Calculated properties

r2SCAN with HSE06 band edges predicts that a V_Ca center in Ga2Ca3P4 in No. 15 (8f site at (0.12, 0.37, 0.98), most favorable growth conditions for the defect) has a defect formation energy ΔHD,q (q = +2, EF = EV) of 2.56 eV, a defect formation energy ΔHD,q (q = 0, EF = EV) of 2.49 eV, a defect formation energy ΔHD,q (q = -1, EF = EV) of 2.50 eV and a defect formation energy ΔHD,q (q = -2, EF = EV) of 2.56 eV.